r2SCAN+rVV10 predicts that tetragonal ordered AlSb<sub>0.8</sub>P<sub>0.2</sub> (space group I4/mmm, #139) has a density of 4.94 g/cm3, an E<sub>hull</sub> (compound itself excluded from the hull) of 340 meV atom⁻¹, a cohesive energy (E<sub>coh</sub>) of 3.34 eV atom⁻¹ and a density of states at the Fermi level of 0.49 per eV per atom.
r²SCAN gives BaMnTaN3 (space group Pna21) a density of 7.11 g/cm3, an E<sub>hull</sub> (compound itself excluded from the hull) of -6 meV atom⁻¹ and a cohesive energy (E<sub>coh</sub>) of 5.72 eV atom⁻¹.